amorphous AlF3, reaction Al* + 3 F* + Hacac(g) → Al vacancy + AlF2(acac)(g) + HF(g) at a top Al atom (originally bonded to 5 F), 1.39 nm² cell by rev-vdW-DF2//r²SCAN+rVV10 (remark: r2SCAN+rVV10 missed its lab check on which materials etch; one site of one small amorphous model) → overall reaction energy per atom removed 2.65 eV
fluorine-terminated bixbyite-type In2O3(111) with a F surface density of 3.4 nm⁻², reaction In* + 3 F* + 2 HCOOH(g) → In vacancy + InF(HCOO)2(g) + 2 HF(g) at a top In atom (originally bonded to 3 O and 3 F), 1.78 nm² cell by ωB97M-V//r²SCAN+rVV10 (remark: r2SCAN+rVV10 missed its lab check on which materials etch) → overall reaction energy per atom removed 5.61 eV
pristine α-Al2O3(0001), reaction Al* + 3 HCl(g) + 2 pyridine(g) → Al vacancy holding 3 H + AlCl3(py)2(g) (py = pyridine) at a top Al atom (originally bonded to 3 O), 1.37 nm² cell by HSE06-D3(BJ)//r²SCAN+rVV10 (remark: not checked against measurements) → overall reaction energy per atom removed -3.72 eV
periodic bulk crystal of MnCl2 (R-3m), etch reaction MnCl2(s) + NH3(g) → MnCl2(NH3)(g) by HSE06-D3(BJ)//r²SCAN+rVV10 (remark: only r2SCAN+rVV10 has a lab check's verdict) → overall reaction energy per atom removed 1.35 eV
LaF3(0001) surface, reaction La* + 3 F* + 2 C2H6(g) → La vacancy + LaF(C2H5)2(g) + 2 HF(g) at a top La atom (originally bonded to 9 F), 1.33 nm² cell by HSE06-D3(BJ)//r²SCAN+rVV10 (remark: r2SCAN+rVV10 missed its lab check on which materials etch) → overall reaction energy per atom removed 11.24 eV
periodic bulk crystal of InF3 (R-3c), etch reaction InF3(s) + CH4(g) → InF2(CH3)(g) + HF(g) by ωB97M-V//r²SCAN+rVV10 (remark: only r2SCAN+rVV10 has a lab check's verdict) → overall reaction energy per atom removed 3.85 eV
fluorinated β-Ga2O3(010) with 11.6×10¹⁴ F/cm², reaction Ga* + 3 F* + NH3(g) → Ga vacancy + GaF3(NH3)(g) at a top Ga atom (originally bonded to 3 F and 2 O), 1.37 nm² cell by HSE06-D3(BJ)//r²SCAN+rVV10 (remark: not checked against measurements; the surface is metastable, as it has a lower form) → overall reaction energy per atom removed 2.70 eV
TiO2 (rutile, P4₂/mnm, clean (110) surface), reaction Ti* + 4 HCOOH(g) → Ti vacancy holding 4 H + Ti(HCOO)4(g) at a top Ti atom (originally bonded to 5 O), 1.15 nm² cell by rev-vdW-DF2//r²SCAN+rVV10 (remark: r2SCAN+rVV10 missed its lab check on which materials etch; sensitive to the slab's thickness) → overall reaction energy per atom removed -0.70 eV
HfF4(100), reaction Hf* + 4 F* + 3 H2(g) → Hf vacancy + HfH3F(g) + 3 HF(g) at a top Hf atom (originally bonded to 6 F), 1.52 nm² cell by r²SCAN+rVV10 (remark: this method missed its lab check on which materials etch) → overall reaction energy per atom removed 10.64 eV
amorphous ZrF4, reaction Zr* + 4 F* + Sn(acac)2(g) → Zr vacancy + ZrF3(acac)(g) + SnF(acac)(g) at a top Zr atom (originally bonded to 6 F), 1.39 nm² cell by RPBE//r²SCAN+rVV10 (remark: r2SCAN+rVV10 missed its lab check on which materials etch; one site of one small amorphous model) → overall reaction energy per atom removed 0.87 eV
MgCl2(10-14) surface, reaction Mg* + 2 Cl* + 2 HBr(g) → Mg vacancy + MgBr2(g) + 2 HCl(g) at a top Mg atom (originally bonded to 5 Cl), 1.56 nm² cell by RPBE//r²SCAN+rVV10 (remark: r2SCAN+rVV10 missed its lab check on which materials etch) → overall reaction energy per atom removed 1.81 eV
GaF3(01-12) at its fivefold site, reaction Ga* + 3 F* + 3 Al(CH3)3(g) → Ga vacancy + Ga(CH3)3(g) + 3 AlF(CH3)2(g) at a top Ga atom (originally bonded to 5 F), 2.01 nm² cell by ωB97M-V//r²SCAN+rVV10 (remark: r2SCAN+rVV10 missed its lab check on which materials etch) → overall reaction energy per atom removed 1.01 eV
(10-10) surface of fluorinated wurtzite-type ZnO, 11.9 F atoms/nm², reaction Zn* + 2 F* + CH3OH(g) → Zn vacancy + ZnF(OCH3)(g) + HF(g) at a top Zn atom (originally bonded to 4 F and 1 O), 1.34 nm² cell by ωB97M-V//r²SCAN+rVV10 (remark: r2SCAN+rVV10 missed its lab check on which materials etch; the surface is metastable, as it has a lower form) → overall reaction energy per atom removed 3.07 eV
ZnF2(110) with one added ZnF2 unit, reaction Zn* + 2 F* + 2 CH4(g) → Zn(CH3)2(g) + 2 HF(g) at the added Zn atom (originally bonded to 5 F), 1.65 nm² cell by rev-vdW-DF2//r²SCAN+rVV10 (remark: r2SCAN+rVV10 missed its lab check on which materials etch) → overall reaction energy per atom removed 3.47 eV
SnO2(110) (rutile, fluorinated, F coverage 9.3 nm⁻²), reaction Sn* + 4 F* + 2 HCl(g) → Sn vacancy + SnF2Cl2(g) + 2 HF(g) at a top Sn atom (originally bonded to 5 O and 1 F), 1.29 nm² cell by r²SCAN+rVV10 (remark: this method missed its lab check on which materials etch; sensitive to the slab's thickness) → overall reaction energy per atom removed 5.16 eV
amorphous HfO2 with 6.7 F per nm², reaction Hf* + 4 F* + HCl(g) → Hf vacancy + HfF3Cl(g) + HF(g) at a top Hf atom (originally bonded to 5 F and 1 O), 1.19 nm² cell by RPBE//r²SCAN+rVV10 (remark: r2SCAN+rVV10 missed its lab check on which materials etch; one patch of a glass that a learned potential made; the surface is metastable, as it has a lower form) → overall reaction energy per atom removed 1.73 eV
F-terminated m-HfO2(-111) (18.3 F nm⁻²), reaction Hf* + 4 F* + 3 HCOOH(g) → Hf vacancy + HfF(HCOO)3(g) + 3 HF(g) at a top Hf atom (originally bonded to already come out onto the surface, 6.3 Å from its site, and has 6 F), in a rebuilt form of the surface, 1.31 nm² cell by ωB97M-V//r²SCAN+rVV10 (remark: r2SCAN+rVV10 missed its lab check on which materials etch; the surface has many rebuilt forms, and lower ones may exist; the surface is metastable, as it has a lower form) → overall reaction energy per atom removed 3.24 eV
periodic bulk crystal of NiCl2 (R-3m), etch reaction NiCl2(s) + 2 Hdmae(g) → Ni(dmae)2(g) + 2 HCl(g) (dmae = 2-dimethylaminoethoxide) by HSE06-D3(BJ)//r²SCAN+rVV10 (remark: only r2SCAN+rVV10 has a lab check's verdict; another spin state is close in energy) → overall reaction energy per atom removed 2.65 eV
six-coordinated surface site of ScF3(100), reaction Sc* + 3 F* + 3 SiCl4(g) → Sc vacancy + ScCl3(g) + 3 SiFCl3(g) at a top Sc atom (originally bonded to 6 F), 1.62 nm² cell by rev-vdW-DF2//r²SCAN+rVV10 (remark: r2SCAN+rVV10 missed its lab check on which materials etch; includes a rearrangement of the surface; the vacancy's form may be peculiar to r2SCAN+rVV10) → overall reaction energy per atom removed 3.43 eV
HfF4(100) surface, reaction Hf* + 4 F* + Ga(NMe2)3(g) → Hf vacancy + HfF3(NMe2)(g) + GaF(NMe2)2(g) at a top Hf atom (originally bonded to 6 F), 1.52 nm² cell by rev-vdW-DF2//r²SCAN+rVV10 (remark: r2SCAN+rVV10 missed its lab check on which materials etch) → overall reaction energy per atom removed 3.05 eV
Co bulk (P63/mmc), etch reaction Co(s) + HCOOH(g) → Co(HCOO)(g) + 0.5 H2(g) by r²SCAN+rVV10 → overall reaction energy per atom removed 3.60 eV
periodic bulk crystal of SnF4 (I4/mmm), etch reaction SnF4(s) + 2 HCl(g) → SnF2Cl2(g) + 2 HF(g) by rev-vdW-DF2//r²SCAN+rVV10 (remark: only r2SCAN+rVV10 has a lab check's verdict) → overall reaction energy per atom removed 0.67 eV
bulk MgF2 (P42/mnm), etch reaction MgF2(s) + 2 PMe3(g) → MgF2(PMe3)2(g) by HSE06-D3(BJ)//r²SCAN+rVV10 (remark: only r2SCAN+rVV10 has a lab check's verdict) → overall reaction energy per atom removed 2.25 eV